OsIrB2 (space group P-6m2) / r²SCAN / magnetic moment 0.0 Bohr magnetons per atom
Nd2Zr3N3 (space group P3m1) / r²SCAN (remark: 4f moments left out; the magnetic order is undecided) / magnetic moment 0.1 Bohr magnetons per atom
TaCo4Ge4 (space group P2_1) / r²SCAN / magnetic moment 0.0 Bohr magnetons per atom
Sr7Ga4TiTa4O24 (space group R3) / r²SCAN / magnetic moment 0.0 Bohr magnetons per atom
copper orthoborate (Cu3(BO3)2) (space group P-62m) / r²SCAN+U (remark: the magnetic order is undecided) / magnetic moment 0.1 Bohr magnetons per atom
VMoF7 (space group Imma) / r²SCAN+U / magnetic moment 0.4 Bohr magnetons per atom
Nb4Mo9N14 (space group P6_3/m) / r²SCAN / magnetic moment 0.0 Bohr magnetons per atom
CoSbO3 (space group Pc) / r²SCAN+U+rVV10 / magnetic moment 0.0 Bohr magnetons per atom
CaCu3SnTc3O12 (space group Pmmn) / r²SCAN+U (remark: the magnetic order is undecided) / magnetic moment 0.0 Bohr magnetons per atom
IrWSe5 (space group P2_1) / r²SCAN+rVV10 / magnetic moment 0.0 Bohr magnetons per atom
ScNbFe3Ni (space group R3m) / revTPSS / magnetic moment 0.0 Bohr magnetons per atom
MnAl3Ge (space group Pmm2) / r²SCAN / magnetic moment 0.0 Bohr magnetons per atom
rock-salt CoO (space group Fm-3m) / r²SCAN+U / magnetic moment 0.0 Bohr magnetons per atom
YFeIr (space group Cmcm) / r²SCAN / magnetic moment 0.0 Bohr magnetons per atom
FeTi(BO3)2 (space group P2/c) / r²SCAN+U / magnetic moment 0.0 Bohr magnetons per atom
Al3O5 (space group P-1) / r²SCAN / magnetic moment 0.0 Bohr magnetons per atom
In2GeSe (space group I-42d) / r²SCAN+rVV10 / magnetic moment 0.0 Bohr magnetons per atom
ZnFeOCl3 (space group P21) / r²SCAN+U+rVV10 / magnetic moment 0.0 Bohr magnetons per atom
ScB (space group R-3m) / r²SCAN (remark: the magnetic order is undecided) / magnetic moment 0.0 Bohr magnetons per atom
Co2Hf2NbN5 (space group Cm) / r²SCAN / magnetic moment 0.0 Bohr magnetons per atom
Ti2Se5 (space group P1) / r²SCAN+rVV10 / magnetic moment 0.0 Bohr magnetons per atom
BeHgGe2As4 (space group I-42m) / r²SCAN / magnetic moment 0.0 Bohr magnetons per atom
ZnInTe (space group Pnma) / r²SCAN+rVV10 / magnetic moment 0.0 Bohr magnetons per atom
VRu2B (space group I-4) / r²SCAN / magnetic moment 0.0 Bohr magnetons per atom
KCuFeO2F2 (space group P4/nmm) / r²SCAN+U / magnetic moment 0.0 Bohr magnetons per atom
FeRhGa2 (space group I4/mmm) / r²SCAN / magnetic moment 0.0 Bohr magnetons per atom
GaV2O5 (space group C2/c) / r²SCAN+U / magnetic moment 0.0 Bohr magnetons per atom
Mg3Ga2O4 (space group P1) / r²SCAN / magnetic moment 0.0 Bohr magnetons per atom
platinum sesquioxide (Pt2O3) (space group Cm) / r²SCAN / magnetic moment 0.0 Bohr magnetons per atom
HfMoFe5Al3 (space group C2/m) / r²SCAN / magnetic moment 0.0 Bohr magnetons per atom
Ta3C2 (space group P4/nmm) / r²SCAN / magnetic moment 0.0 Bohr magnetons per atom
BaTh2O2N2 (space group R-3m) / r²SCAN / magnetic moment 0.0 Bohr magnetons per atom